Relaxed structures from a DFT study of an extra C atom in amorphous Al60Ti40

They can include metastable forms, forms that only their symmetry keeps from distorting, and reference structures, such as a clean host or a free molecule. Many lattices were held, and may come from another functional. Learned potentials proposed many of the starting structures, and made any amorphous part.

A cell of the glass with one added C atom (60 Al, 1 C and 40 Ti atoms), relaxed in r2SCAN:
101
Lattice="11.798 0.0492 0.2584 0.0473 12.0087 0.0142 0.26 0.0121 11.5591" pbc="T T T"
Ti 3.643 11.797 0.098
Ti 2.138 7.684 0.359
Al 6.154 10.489 0.524
Al 0.65 0.377 0.723
Ti 4.777 3.04 0.876
Al 11.656 5.92 0.868
Ti 2.318 4.712 1.067
Al 6.214 7.762 1.349
Ti 8.536 9.355 1.321
Al 10.958 8.32 1.645
Al 1.162 9.851 1.597
C 4.243 4.92 1.708
Al 8.614 6.729 1.701
Al 9.669 4.388 1.759
Al 3.925 9.693 1.893
Al 2.433 2.095 2.133
Ti 6.228 5.103 2.094
Al 7.933 11.864 2.155
Al 10.535 1.923 2.317
Ti 7.615 2.45 2.347
Ti 10.566 11.179 2.397
Ti 5.026 0.532 2.451
Al 3.805 6.806 2.453
Ti 0.443 4.024 2.797
Ti 1.04 6.852 2.879
Al 2.396 11.652 2.929
Al 6.384 9.959 3.144
Ti 3.316 4.242 3.559
Al 8.105 4.866 3.845
Ti 10.244 6.553 3.758
Ti 2.415 8.876 3.884
Al 5.535 2.85 4.012
Ti 7.483 7.54 3.984
Al 11.413 9.272 4.149
Al 8.818 10.051 4.057
Ti 0.233 1.137 4.187
Al 9.313 0.856 4.371
Al 4.954 8.132 4.641
Al 4.311 10.748 4.588
Ti 6.564 0.44 4.693
Ti 10.301 3.478 4.663
Al 5.611 5.554 4.703
Ti 3.304 1.349 4.89
Al 2.702 6.546 5.069
Al 0.194 5.571 5.199
Al 1.435 10.86 5.407
Al 7.768 2.858 5.523
Al 1.368 3.236 5.521
Ti 6.78 9.743 5.824
Al 9.427 8.224 6.019
Ti 0.634 8.227 6.105
Al 3.945 3.777 6.248
Ti 9.134 5.461 6.216
Ti 10.348 10.941 6.202
Ti 6.888 7.183 6.628
Ti 3.282 8.898 6.645
Ti 9.753 1.712 6.878
Al 5.054 11.659 6.851
Al 0.617 0.936 6.953
Al 6.396 4.6 7.117
Al 4.368 6.328 7.075
Al 7.832 11.913 7.067
Al 11.212 3.957 7.404
Ti 6.043 2.054 7.483
Ti 1.823 5.512 7.504
Al 3.164 1.707 7.761
Al 11.107 6.566 7.843
Al 8.082 9.475 8.043
Al 1.101 10.285 8.046
Al 5.441 8.873 8.185
Ti 8.629 3.918 8.493
Al 10.599 9.149 8.455
Al 8.659 6.693 8.715
Al 10.564 11.774 8.841
Al 1.32 3.268 8.918
Ti 4.047 4.231 9.027
Al 3.589 11.293 8.951
Al 6.046 6.265 9.131
Al 3.281 7.332 9.222
Al 8.119 1.302 9.268
Ti 6.238 11.197 9.403
Al 10.705 2.309 9.457
Ti 0.622 7.765 9.527
Ti 1.189 0.588 9.658
Al 4.884 1.555 9.866
Ti 10.769 5.08 10.019
Al 6.475 3.612 10.083
Al 1.818 5.45 10.221
Ti 7.194 8.391 10.342
Al 8.69 10.601 10.426
Al 2.109 9.979 10.524
Al 4.63 9.051 10.8
Al 9.911 7.737 10.855
Al 2.753 2.397 11.05
Ti 7.852 5.704 11.104
Al 8.901 3.145 11.23
Ti 11.327 10.198 11.173
Ti 4.849 6.079 11.449
Ti 10.026 0.62 11.562
Al 6.823 1.094 11.665
Ti 11.959 3.142 11.739

A cell of the glass with one added C atom (60 Al, 1 C and 40 Ti atoms), relaxed in r2SCAN:
101
Lattice="11.798 0.0492 0.2584 0.0473 12.0087 0.0142 0.26 0.0121 11.5591" pbc="T T T"
Ti 3.676 11.819 0.103
Ti 2.15 7.723 0.398
C 6.877 3.672 0.508
Al 0.066 5.803 0.597
Al 6.174 10.446 0.553
Ti 4.854 2.984 0.749
Al 0.666 0.417 0.763
Ti 2.649 4.751 1.149
Al 6.179 7.763 1.431
Ti 8.569 9.35 1.407
Al 11.005 8.218 1.559
Al 1.137 9.861 1.612
Al 8.541 6.696 1.664
Al 9.874 4.455 1.774
Al 3.909 9.69 1.907
Ti 5.909 5.065 2.035
Al 2.602 2.107 2.121
Ti 7.559 2.545 2.178
Al 7.966 11.912 2.174
Al 10.488 1.941 2.276
Ti 5.062 0.5 2.436
Ti 10.592 11.176 2.431
Al 3.796 6.857 2.556
Ti 0.574 3.956 2.763
Ti 1.06 6.826 2.896
Al 2.393 11.677 2.923
Al 6.392 9.996 3.179
Ti 3.248 4.229 3.67
Al 8.011 4.888 3.687
Ti 10.213 6.523 3.723
Al 5.493 2.847 3.925
Ti 2.363 8.931 3.904
Ti 7.499 7.586 3.99
Ti 0.278 1.24 4.128
Al 11.326 9.183 4.115
Al 8.795 10.134 4.116
Al 9.349 0.882 4.373
Ti 10.279 3.534 4.595
Al 4.309 10.775 4.61
Ti 6.579 0.459 4.737
Al 5.559 5.584 4.675
Al 4.938 8.174 4.67
Ti 3.305 1.369 4.904
Al 2.669 6.622 5.105
Al 0.182 5.587 5.192
Al 7.755 2.899 5.447
Al 1.414 10.92 5.409
Al 1.38 3.26 5.581
Ti 6.765 9.744 5.86
Al 9.416 8.228 6.021
Ti 9.076 5.471 6.12
Ti 0.598 8.251 6.113
Ti 10.388 10.944 6.215
Al 3.957 3.769 6.277
Ti 6.884 7.188 6.631
Ti 3.259 8.942 6.671
Ti 9.691 1.732 6.873
Al 5.063 11.666 6.88
Al 0.568 0.968 6.959
Al 6.39 4.606 7.074
Al 4.353 6.338 7.076
Al 7.846 11.865 7.109
Ti 6.084 2.051 7.444
Al 11.196 3.968 7.385
Ti 1.806 5.53 7.521
Al 3.15 1.672 7.73
Al 11.064 6.554 7.856
Al 8.054 9.411 8.089
Al 1.091 10.292 8.058
Al 5.426 8.848 8.206
Ti 8.653 3.896 8.412
Al 10.6 9.139 8.472
Al 8.618 6.635 8.755
Al 1.338 3.273 8.898
Al 3.584 11.243 8.949
Al 10.557 11.767 8.857
Ti 4.094 4.209 9.031
Al 6.018 6.233 9.112
Al 3.242 7.393 9.215
Al 8.153 1.286 9.274
Al 10.736 2.296 9.423
Ti 6.248 11.149 9.442
Ti 0.577 7.704 9.607
Ti 1.223 0.601 9.68
Al 4.834 1.511 9.802
Al 6.517 3.48 9.973
Ti 10.776 5.066 10.073
Al 1.952 5.401 10.27
Ti 7.141 8.323 10.403
Al 8.698 10.522 10.459
Al 2.089 9.998 10.552
Al 9.847 7.757 10.849
Al 4.609 9.1 10.804
Al 2.763 2.46 11.049
Al 9.014 3.145 11.223
Ti 7.683 5.512 11.165
Ti 11.33 10.195 11.196
Ti 4.792 6.262 11.405
Ti 10.024 0.585 11.56
Al 6.832 0.997 11.619
Ti 11.97 3.135 11.709

A cell of the glass with one added C atom (60 Al, 1 C and 40 Ti atoms), relaxed in r2SCAN:
101
Lattice="11.6232 -0.1235 -0.0009 -0.1249 11.9478 0.0285 -0.003 0.0276 11.9015" pbc="T T T"
C 6.929 2.924 0.053
Ti 9.932 6.225 0.113
Al 4.936 6.323 0.068
Al 3.682 2.138 0.156
Al 8.469 1.688 0.693
Al 0.847 5.162 0.816
Al 7.448 4.632 1.034
Al 1.172 2.406 1.136
Ti 2.094 9.697 1.301
Ti 3.358 4.393 1.394
Al 4.848 8.966 1.444
Al 4.035 11.884 1.423
Ti 7.874 9.033 1.622
Al 0.509 11.756 1.634
Ti 5.872 2.322 1.716
Al 2.887 7.14 1.698
Al 10.835 8.75 1.79
Al 9.553 11.233 1.76
Al 6.71 11.591 1.914
Al 10.203 4.544 2.411
Ti 10.523 1.728 2.591
Ti 5.769 6.437 2.621
Al 8.838 6.719 2.656
Al 3.28 2.063 2.888
Ti 0.463 6.683 3.037
Ti 0.974 3.83 3.383
Al 3.618 10.525 3.599
Al 7.873 1.578 3.665
Al 5.012 3.757 3.683
Al 6.065 9.586 3.699
Ti 7.595 4.548 3.839
Al 3.095 5.527 3.877
Al 1.604 8.889 3.874
Ti 11.434 10.644 4.011
Al 1.033 1.322 4.143
Ti 8.353 10.716 4.174
Ti 5.383 0.82 4.267
Ti 4.05 7.925 4.265
Al 10.095 8.368 4.359
Al 9.631 3.172 4.805
Ti 7.456 7.642 4.812
Ti 10.213 5.719 4.872
Al 10.097 0.649 4.964
Al 5.495 5.646 5.282
Al 3.011 0.156 5.49
Ti 2.938 3.105 5.527
Al 1.136 5.203 5.551
Ti 6.427 3.081 5.937
Ti 0.555 7.676 6.081
Ti 5.079 10.559 6.092
Ti 0.141 2.936 6.338
Al 2.85 9.21 6.337
Ti 7.498 0.594 6.404
Al 7.928 5.569 6.383
Ti 10.037 10.231 6.403
Al 0.676 0.1 6.463
Al 3.228 6.336 6.618
Al 5.398 7.842 6.626
Al 7.511 9.8 6.594
Al 9.514 7.568 6.894
Al 4.764 1.239 6.968
Al 10.049 0.914 7.42
Ti 8.839 3.281 7.428
Al 10.916 5.277 7.421
Al 0.679 9.718 7.663
Al 4.366 3.936 7.843
Al 2.025 1.902 8.017
Ti 1.791 4.613 8.198
Ti 2.923 11.328 8.303
Al 6.742 4.809 8.527
Ti 7.266 7.907 8.482
Al 6.649 2.155 8.65
Al 4.558 9.169 8.678
Al 2.049 7.497 8.791
Al 6.4 11.159 8.841
Al 9.116 10.113 8.995
Al 10.918 2.732 9.168
Al 9.149 5.801 9.154
Ti 4.766 6.574 9.223
Ti 0.003 11.862 9.159
Ti 10.904 7.902 9.251
Ti 8.789 0.818 9.628
Al 4.069 1.564 9.602
Al 0.053 5.471 10.123
Al 1.418 9.799 10.136
Ti 8.226 3.468 10.44
Ti 1.652 3.093 10.553
Al 2.798 5.535 10.719
Ti 5.274 3.859 10.76
Al 7.16 6.195 10.751
Al 4.257 10.886 10.811
Al 8.728 8.355 10.883
Ti 6.098 8.804 10.931
Ti 3.389 8.381 11.059
Ti 1.968 0.23 11.173
Ti 6.268 1.01 11.195
Ti 10.753 10.138 11.373
Ti 10.87 0.964 11.532
Al 8.036 10.929 11.475
Al 0.718 7.772 11.762
Al 10.523 3.526 11.883

A cell of the glass after its guest was taken out (60 Al and 40 Ti atoms), relaxed in r2SCAN:
100
Lattice="11.6232 -0.1235 -0.0009 -0.1249 11.9478 0.0285 -0.003 0.0276 11.9015" pbc="T T T"
Al 3.725 2.161 0.139
Al 4.9 6.341 0.062
Ti 9.956 6.262 0.109
Al 8.455 1.674 0.695
Al 0.834 5.158 0.823
Al 7.609 4.562 1.045
Al 1.178 2.402 1.131
Ti 2.103 9.717 1.306
Ti 3.358 4.41 1.38
Al 4.848 8.962 1.444
Al 4.065 11.895 1.417
Ti 7.867 9.011 1.612
Al 0.494 11.756 1.631
Ti 5.929 2.358 1.654
Al 2.88 7.152 1.696
Al 9.539 11.242 1.742
Al 10.826 8.747 1.788
Al 6.722 11.609 1.925
Al 10.232 4.558 2.433
Ti 10.53 1.722 2.605
Ti 5.787 6.411 2.599
Al 8.827 6.697 2.652
Al 3.295 2.062 2.866
Ti 0.474 6.696 3.046
Ti 0.989 3.816 3.386
Al 3.64 10.527 3.592
Al 7.882 1.577 3.671
Al 5.03 3.737 3.653
Al 6.075 9.586 3.7
Ti 7.601 4.527 3.829
Al 3.094 5.517 3.872
Al 1.61 8.908 3.879
Ti 11.415 10.647 4.006
Al 1.038 1.317 4.146
Ti 5.395 0.824 4.236
Ti 8.363 10.719 4.182
Ti 4.051 7.917 4.254
Al 10.095 8.36 4.354
Al 9.618 3.167 4.827
Ti 7.461 7.639 4.816
Ti 10.224 5.714 4.884
Al 10.096 0.655 4.997
Al 5.497 5.633 5.27
Al 3.016 0.148 5.48
Ti 2.941 3.103 5.497
Al 1.139 5.188 5.558
Ti 6.438 3.083 5.931
Ti 0.562 7.669 6.079
Ti 5.083 10.562 6.097
Al 2.856 9.208 6.335
Ti 7.506 0.607 6.438
Ti 0.132 2.925 6.353
Al 7.934 5.553 6.374
Ti 10.04 10.212 6.396
Al 0.676 0.091 6.465
Al 3.226 6.343 6.606
Al 5.406 7.837 6.619
Al 7.513 9.806 6.607
Al 9.517 7.552 6.903
Al 4.763 1.246 6.95
Al 10.911 5.267 7.433
Al 10.05 0.887 7.467
Ti 8.827 3.26 7.461
Al 0.677 9.714 7.666
Al 4.373 3.956 7.778
Al 2.028 1.903 7.989
Ti 1.805 4.621 8.205
Ti 2.933 11.324 8.307
Al 6.75 4.829 8.522
Ti 7.267 7.895 8.487
Al 6.597 2.202 8.674
Al 4.56 9.161 8.676
Al 2.044 7.502 8.78
Al 6.375 11.172 8.857
Al 9.126 10.153 8.993
Al 10.903 2.745 9.196
Al 9.152 5.764 9.202
Ti 4.755 6.565 9.229
Ti 0.037 11.87 9.168
Ti 10.899 7.901 9.263
Al 4.034 1.577 9.578
Ti 8.741 0.87 9.678
Al 0.065 5.474 10.131
Al 1.415 9.806 10.137
Ti 8.16 3.457 10.492
Ti 1.663 3.097 10.552
Ti 5.151 3.932 10.633
Al 2.764 5.568 10.725
Al 7.135 6.144 10.788
Al 4.272 10.877 10.815
Al 8.711 8.358 10.862
Ti 6.089 8.769 10.938
Ti 3.37 8.397 11.052
Ti 1.991 0.227 11.189
Ti 6.232 0.997 11.19
Ti 10.748 10.134 11.371
Ti 10.874 0.962 11.536
Al 8.014 10.909 11.465
Al 0.73 7.775 11.777
Al 10.479 3.533 11.895

A cell of the glass with one added C atom (60 Al, 1 C and 40 Ti atoms), relaxed in r2SCAN:
101
Lattice="11.991 -0.2437 -0.1009 -0.2432 12.0765 0.072 -0.0909 0.0735 11.3782" pbc="T T T"
Ti 5.175 1.492 0.138
Ti 6.525 4.678 0.08
Al 0.561 5.954 0.154
Ti 10.739 9.811 0.553
Al 7.914 9.472 0.721
Al 0.779 3.154 0.847
Ti 2.798 7.425 0.889
Al 1.368 9.675 1.159
Al 5.372 10.831 1.191
Al 3.146 0.057 1.341
Ti 5.654 7.888 1.309
Al 8.254 6.445 1.52
Ti 0.318 0.457 1.614
Al 7.548 0.721 1.839
Ti 11.296 7.254 1.761
Ti 10.151 1.915 1.913
Al 4.524 5.437 1.856
Al 8.287 3.765 2.048
Al 10.856 4.573 1.964
Ti 3.072 2.733 2.191
Al 5.761 2.951 2.284
Al 9.553 11.314 2.506
Ti 1.856 5.33 2.559
Al 3.718 9.753 2.864
Al 9.366 8.554 3.007
Al -0.177 10.14 3.219
Al 0.369 2.967 3.321
Al 1.548 7.964 3.252
Ti 7.151 10.272 3.314
Ti 5.31 0.253 3.435
Ti 6.677 5.227 3.629
Al 2.072 0.721 3.735
Al 6.837 7.764 3.694
Ti 4.145 7.305 3.783
Al 9.331 6.012 3.942
Al 11.27 0.587 4.201
Al 4.099 4.656 4.301
Al 11.831 5.23 4.344
Ti 9.732 3.228 4.449
Ti 8.487 0.461 4.478
Al 6.941 2.688 4.589
Ti 11.426 7.936 4.903
C 6.511 11.309 4.896
Al 9.781 10.177 4.983
Ti 4.044 2.088 5.072
Ti 1.921 3.655 5.307
Al 2.112 6.462 5.394
Ti 5.299 9.576 5.41
Al 2.524 9.094 5.473
Al 3.282 11.614 5.694
Al 5.688 6.682 5.872
Ti 8.385 7.85 5.85
Al 0.227 10.63 5.878
Ti 6.049 0.509 6.24
Al 11.584 2.546 6.327
Ti 7.844 4.905 6.288
Al 1.453 1.007 6.4
Al 10.315 6.021 6.436
Al 7.768 10.534 6.451
Al 8.413 2.189 6.713
Ti 10.467 0.094 6.771
Al 5.685 3.208 6.958
Ti 3.639 5.031 7.093
Al 0.722 5.138 7.238
Ti 10.379 8.804 7.442
Ti 3.732 7.734 7.543
Al 0.917 8.16 7.467
Al 6.479 8.476 7.833
Al 4.001 10.312 7.825
Ti 3.874 1.12 7.921
Al 2.157 3.08 8.067
Ti 10.175 3.808 8.192
Ti 1.405 10.944 8.237
Al 5.926 5.78 8.328
Ti 8.625 6.482 8.431
Al 6.256 11.134 8.441
Al 9.08 0.919 8.933
Ti 0.14 1.433 8.898
Al 6.37 1.602 8.948
Al 7.67 3.954 8.919
Al 11.224 6.2 8.976
Al 10.791 10.797 9.159
Al 2.024 6.467 9.41
Ti 8.39 9.738 9.423
Al 4.599 3.501 9.483
Al 0.515 4.066 9.776
Al 2.831 9.119 9.997
Ti 0.256 8.72 10.168
Al 3.717 11.563 10.191
Ti 5.474 9.401 10.291
Al 4.506 6.737 10.354
Ti 2.45 1.813 10.517
Al 7.157 7.285 10.522
Al 10.532 2.436 10.655
Al 9.75 7.658 10.731
Al 0.797 11.516 10.748
Al 6.959 11.84 10.772
Ti 9.391 4.925 10.902
Ti 7.912 2.376 11.07
Ti 9.798 0 11.28
Ti 2.837 4.577 11.334

A cell of the glass after its guest was taken out (60 Al and 40 Ti atoms), relaxed in r2SCAN:
100
Lattice="11.991 -0.2437 -0.1009 -0.2432 12.0765 0.072 -0.0909 0.0735 11.3782" pbc="T T T"
Ti 6.548 4.733 0.03
Ti 5.171 1.447 0.123
Al 0.572 5.938 0.164
Ti 10.712 9.805 0.585
Al 0.825 3.151 0.847
Al 7.861 9.546 0.826
Ti 2.791 7.436 0.89
Al 1.35 9.684 1.177
Al 5.379 10.818 1.232
Al 3.114 0.066 1.306
Ti 5.634 7.901 1.285
Al 8.25 6.493 1.503
Ti 0.299 0.457 1.606
Al 4.528 5.456 1.849
Ti 11.289 7.266 1.764
Al 7.53 0.702 1.864
Ti 10.132 1.901 1.942
Al 8.307 3.805 2.031
Al 10.879 4.571 1.961
Ti 3.104 2.743 2.226
Al 5.8 3.019 2.164
Al 9.488 11.287 2.523
Ti 1.87 5.334 2.567
Al 9.336 8.576 3.037
Al 3.771 9.82 2.995
Al -0.204 10.15 3.227
Ti 5.182 0.411 3.301
Al 0.38 2.963 3.31
Al 1.554 7.973 3.255
Ti 6.689 5.281 3.598
Ti 7.026 10.417 3.583
Al 2.089 0.708 3.712
Al 6.818 7.85 3.675
Ti 4.15 7.312 3.813
Al 9.345 6.021 3.937
Al 11.305 0.563 4.184
Al 4.133 4.65 4.306
Al 11.837 5.234 4.349
Ti 9.762 3.228 4.44
Ti 8.592 0.523 4.502
Al 6.937 2.69 4.52
Ti 11.426 7.94 4.912
Al 9.765 10.187 4.998
Ti 4.031 2.072 5.102
Ti 1.925 3.66 5.282
Al 2.127 6.444 5.398
Al 2.503 9.082 5.501
Ti 5.288 9.487 5.568
Al 3.369 11.566 5.591
Al 5.709 6.658 5.888
Ti 8.355 7.83 5.856
Al 0.211 10.621 5.884
Ti 6.123 0.435 6.021
Al 11.621 2.539 6.317
Ti 7.85 4.885 6.272
Al 1.492 0.971 6.373
Al 10.321 6.027 6.449
Al 7.847 10.493 6.54
Al 8.42 2.197 6.698
Ti 10.495 0.115 6.774
Al 5.725 3.171 6.924
Ti 3.664 4.997 7.084
Al 0.743 5.129 7.244
Ti 10.339 8.823 7.437
Ti 3.736 7.719 7.536
Al 0.883 8.148 7.488
Al 3.909 10.299 7.832
Ti 3.945 1.083 7.858
Al 6.518 8.394 7.915
Al 2.177 3.03 8.02
Ti 10.21 3.781 8.203
Ti 1.35 10.933 8.255
Al 5.938 5.729 8.355
Al 6.193 11.111 8.356
Ti 8.63 6.426 8.458
Al 9.102 0.922 8.941
Ti 0.128 1.43 8.885
Al 6.4 1.568 8.898
Al 7.688 3.906 8.894
Al 11.227 6.176 8.998
Al 10.765 10.792 9.171
Al 2.016 6.478 9.417
Al 4.629 3.438 9.455
Ti 8.364 9.767 9.456
Al 0.555 4.041 9.768
Al 2.791 9.129 10.016
Ti 0.217 8.722 10.187
Al 3.666 11.574 10.156
Al 4.502 6.797 10.33
Ti 5.436 9.454 10.301
Ti 2.438 1.816 10.477
Al 7.137 7.348 10.502
Al 10.551 2.417 10.685
Al 9.73 7.655 10.732
Al 6.926 11.837 10.738
Al 0.767 11.516 10.756
Ti 9.391 4.913 10.898
Ti 7.901 2.368 11.071
Ti 9.766 -0.021 11.289
Ti 2.876 4.579 11.306

A cell of the glass with one added C atom (60 Al, 1 C and 40 Ti atoms), relaxed in r2SCAN:
101
Lattice="11.991 -0.2437 -0.1009 -0.2432 12.0765 0.072 -0.0909 0.0735 11.3782" pbc="T T T"
Ti 9.833 -0.089 -0.075
Ti 6.513 4.698 -0.006
Ti 5.197 1.432 0.125
Al 0.542 5.91 0.201
Ti 10.714 9.831 0.593
Al 0.852 3.146 0.83
Al 7.864 9.563 0.812
Ti 2.755 7.458 0.946
Al 1.351 9.719 1.2
Al 5.378 10.822 1.218
Al 3.119 0.065 1.297
Ti 5.625 7.979 1.365
Al 8.251 6.488 1.513
Ti 0.299 0.461 1.599
Al 7.525 0.703 1.848
Al 4.518 5.478 1.767
Ti 11.288 7.273 1.791
Ti 10.149 1.915 1.927
Al 8.318 3.79 2.011
Al 10.881 4.573 1.978
Al 5.83 3.017 2.127
Ti 3.148 2.726 2.176
Al 9.505 11.314 2.533
Ti 1.89 5.323 2.592
Al 9.339 8.605 3.028
Al 3.731 9.842 2.974
Al -0.212 10.162 3.233
Ti 5.164 0.434 3.307
Al 0.412 2.968 3.294
Al 1.532 7.989 3.282
Ti 6.688 5.305 3.494
Ti 7.076 10.444 3.558
Al 2.099 0.712 3.705
Ti 4.157 7.316 3.706
Al 6.837 7.876 3.684
Al 9.35 6.024 3.95
Al 11.306 0.594 4.185
Al 4.182 4.62 4.234
Ti 9.752 3.231 4.446
Ti 8.57 0.549 4.493
Al 6.875 2.746 4.53
Al -0.141 5.453 4.49
Ti 11.425 7.951 4.923
Al 9.773 10.215 5.003
Ti 3.997 2.059 5.157
Ti 1.956 3.657 5.297
Al 2.165 6.441 5.358
Ti 5.28 9.541 5.448
Al 2.536 9.047 5.544
Al 3.348 11.548 5.597
Al 5.622 6.66 5.817
Ti 8.334 7.855 5.84
Al 0.24 10.636 5.858
Ti 6.114 0.485 6.026
Ti 7.845 4.9 6.218
Al 1.499 0.986 6.374
Al 11.648 2.594 6.353
Al 10.358 6.03 6.482
Al 7.827 10.515 6.529
Al 8.427 2.193 6.696
Ti 10.533 0.137 6.764
Al 5.742 3.218 6.965
Al 3.689 4.907 6.964
C 7.151 6.643 7.117
Al 0.802 5.161 7.272
Ti 10.365 8.832 7.447
Al 0.887 8.104 7.525
Ti 3.671 7.592 7.604
Al 6.422 8.419 7.818
Al 3.905 10.199 7.818
Ti 3.963 0.941 7.902
Al 2.264 2.986 7.986
Ti 10.176 3.785 8.233
Ti 1.356 10.941 8.246
Ti 5.768 5.754 8.395
Al 6.161 11.109 8.351
Ti 8.649 6.531 8.52
Al 9.134 0.902 8.934
Ti 0.148 1.413 8.876
Al 6.426 1.539 8.89
Al 7.626 3.93 8.897
Al 11.217 6.174 9.046
Al 10.765 10.807 9.183
Ti 8.37 9.762 9.438
Al 4.675 3.397 9.46
Al 1.958 6.52 9.527
Al 0.601 4.025 9.731
Al 2.76 9.113 10.033
Ti 0.177 8.711 10.237
Al 3.705 11.513 10.195
Ti 5.422 9.372 10.266
Ti 2.494 1.805 10.431
Al 4.469 6.771 10.498
Al 7.109 7.334 10.547
Al 10.579 2.415 10.675
Al 6.923 11.804 10.725
Al 9.696 7.678 10.807
Al 0.783 11.52 10.751
Ti 9.378 4.912 10.893
Ti 7.926 2.336 11.061
Ti 2.888 4.556 11.249
